Simulation summary

AsMg$_{6}$P$_{2}$Sb in C2/m | DFT (PBE) (remark: doubtful: it includes the strain energy of another functional's geometry) | energy of mixing from Mg6P3As and Mg6Sb3As in the R-3m structure: 1.965 meV/atom